gaseous OsBr⁺, quintet, cation of: osmium monobromide / ωB97X-D3(BJ) / Hirshfeld charge q(Os): 0.82 e / Hirshfeld charge q(Br): 0.18 e / Hirshfeld spin population ρ_spin(Os): 3.58 / Hirshfeld spin population ρ_spin(Br): 0.42
gaseous OsBr3⁺, triplet, cation of: osmium tribromide / ωB97X-D3(BJ) / Hirshfeld charge q(Os): 0.34 e / Hirshfeld charge on each Br atom: 0.22 e / Hirshfeld spin population ρ_spin(Os): 1.50 / Hirshfeld spin population per Br atom: 0.17